Computed values

We ran r2SCAN+rVV10 on Ta on Mo's site in free-standing monolayer MoS2 (2H) under 2% biaxial compression (remark: a lower bound, as the guest's own compounds aren't counted; not checked against measurements) and found that its neutral dopant formation energy in Mo-rich conditions with bcc Ta as the dopant reference is -0.12 eV and its neutral dopant formation energy in S-rich conditions with bcc Ta as the dopant reference is -2.86 eV.

When a freestanding 2H-phase WS$_{2}$ monolayer with one W atom replaced by Ta under 2% in-plane biaxial compression is calculated with hybrid DFT (HSE06) (remark: depends on the cell's size; not checked against measurements), the formation energy of the neutral defect, referenced to bcc Ta and bcc W is -0.28 eV.